Compound & Symmetry & Case & Method & Result \\
\hline
AlN & - & Sc$_{\mathrm{Al}}$-H$_{\mathrm{i}}$ associate, q = +1, point group Cs & PBEsol at r2SCAN's lattice & bond length r(H–N) in the defect centre 1.048 Å; H···N distance from the defect H atom to the nearest acceptor it points toward 2.119 Å \\
beta-Si$_3$N$_4$ & P6$_3$/m, no. 176 & Mg$_{\mathrm{Si}}$-H$_{\mathrm{i}}$ associate, q = 0, point group Cs & RPBE at r2SCAN's lattice & bond length r(H–N) in the defect centre 1.035 Å \\
GaAs & - & N$_{\mathrm{As}}$-H$_{\mathrm{i}}$ associate, trigonal C_3v center, charge q = +1 & PBEsol at r2SCAN's lattice & length of the H–N bond at the defect center in a supercell of 64 lattice sites with single-k-point sampling 1.039 Å \\
GaN & - & Mn$_{\mathrm{Ga}}$-H$_{\mathrm{i}}$ associate, trigonal C_3v center, charge q = 0 & RPBE at r2SCAN's lattice & bond length r(H–N) in the defect centre 1.024 Å \\